Within r²SCAN, hcp Ru (20-21)[1-210] symmetric tilt grain boundary containing B (1 solute atom per 0.72 nm²) (remark: not checked against measurements; the host has moments that may be an artifact) is found to have a solute segregation energy at the fracture surface, lowest-energy site of both surfaces, relative to an interstitial site in bulk Ru (negative means attraction to the surface) of -2.15 eV.
Within r²SCAN, wurtzite AlN with Lu on 8.33% of the cation sites ((0001) film at -3% biaxial strain, one quasi-random Al44Lu4N48 cell) (remark: not checked against measurements) is found to have an ε11^S (static, ⊥ c) of 7.84 and a static dielectric tensor component ε33 at fixed strain of 9.28.
Within scalar-relativistic r2SCAN, an isolated pair of neutral Y and Pb atoms (lowest electronic state found, spin-unrestricted) is found to have a ⟨S²⟩ value at R = 0.35 Å of 0.75, a ⟨S²⟩ value at R = 0.4 Å of 3.78, a ⟨S²⟩ value at R = 0.45 Å of 15.75, a ⟨S²⟩ value at R = 0.5 Å of 4.67, a ⟨S²⟩ value at R = 0.6 Å of 3.77 and a ⟨S²⟩ value at R = 0.7 Å of 0.75.
Within r2SCAN+rVV10, the reaction Si-H + HCl → Si-Cl + H2 of one molecule with one Si-H bond in hydrogenated amorphous silicon carbide (SiC:H) with 42% H (modelled as Si40C44H60) (at one 1.48 Å bond picked as typical, with the attacked Si bonded to H at 1.48, C at 1.85, C at 1.87 and C at 1.89 Å, and the leaving H to 1 Si) (remark: this method missed its lab check on reaction energies; the glass is a bond-switching model) is found to have a Gibbs free energy of reaction at 25 °C with the byproduct released to the gas phase and each gas at 1 bar of -0.52 eV, a Gibbs free energy of reaction at 400 °C with the byproduct released to the gas phase and each gas at 1 bar of -0.42 eV and a Gibbs free energy of reaction at 900 °C with the byproduct released to the gas phase and each gas at 1 bar of -0.31 eV.